Calculated properties

DFT-r2SCAN gives tetragonal Pd14NiV (P4/mmm) a DOS at the Fermi level of 1.10 per eV per atom.
DFT-r2SCAN gives NiGa (C2/m) an ε″ (interband, 0.5 eV) of 68, an ε″ (interband, 0.75 eV) of 45, an ε″ (interband, 1 eV) of 29, an ε″ (interband, 1.25 eV) of 22, an ε″ (interband, 1.5 eV) of 19 and an ε″ (interband, 2 eV) of 12.
DFT-r2SCAN predicts that orthorhombic CuZr6C4 (Cmcm) has a mean atomic volume of 15.0 Å^3/atom.
DFT-r2SCAN predicts that cubic PtNi4W (F-43m) has a NN Ni–Ni separation of 2.32 angstrom, a dNN(Ni–Pt) of 2.72 angstrom and a dNN(W–Ni) of 2.72 angstrom.
r2SCAN+rVV10 predicts that monoclinic HgK2SiS4 (C2) has an enthalpy of formation of -1.02 eV/atom.
DFT-r2SCAN predicts that orthorhombic InCo2La2 (Cmmm) has a mean Bader atomic volume of lanthanum of 23.8 Å^3, a mean Bader atomic volume of cobalt of 19.4 Å^3 and a mean Bader atomic volume of indium of 33.7 Å^3.
DFT-r2SCAN predicts that Zr2Fe3Ni (P63/mmc) has a CIELAB lightness of 82, an a* (CIELAB colour) of 2, a CIELAB b* of 0.00 and a chroma in the CIE L*a*b* colour space of 2.
r2SCAN+rVV10 predicts that triclinic C16H14Cl2N2O2 (P-1) has a conduction-band effective mass of 5.10 m₀.
DFT-r2SCAN gives LaCO (C2/m) a Bader partial charge averaged over La sites of 2.10 e, a Bader partial charge averaged over C sites of -0.74 e and a Bader partial charge averaged over O sites of -1.36 e.
DFT-r2SCAN predicts that RuIrGa2 (P4/mmm) has a per-atom electron population of the occupied Ga(4p) states of 2.1 and a DOS-weighted average of E − EF over occupied Ga 4p states of -4.52 eV.
DFT-r2SCAN predicts that hexagonal SnAgLa (P63/mmc) has an ε″ (interband, 3 eV) of 9.3 and an ε″ (interband, 5 eV) of 7.2.
DFT-r2SCAN gives orthorhombic Pt5PdY2 (Pbam) a mean atomic volume of 17.2 Å^3/atom.